Calculated properties

Calculations on CaAlNi₄ (F-43m, #216) (in the CaMgNi₄ lattice) with HSE06 yield a calculated band gap of 0.00 eV. Calculations on CuCoZnGa (F-43m) with AM05 yield a calculated band gap of 0.00 eV.